B3LYP-D4/C-PCM with no outer waters run on aqueous [RuF4(H2O)2]⁻, octahedral, doublet finished: bond distance between Ru and F = 1.989 Å, Ru–OH2 bond length = 2.115 Å